Simulation summary

r²SCAN on r²SCAN+rVV10 geometries gives a Zr atom (in C9H17N2Zr; bonded to 2 N and 5 C, and to N of the surface) of the adsorbed product of the step ZrCp(NMe2)3 → Zr(C5H5)(NMe2)2* + NMe2* on bare (100) face of TiN (areal coverage of 0.86 per square nanometer) (remark: the program warned about the relaxation's electronic state; the product may have lower forms) an initial-state Bader charge of Zr (no core hole) of 1.96 e, an atoms-in-molecules (AIM) charge on Zr with the core vacancy present and its charge counted of 1.59 e and a Bader electrons gained by the adsorbate upon core-hole creation (overestimates the charge transfer) of 1.22.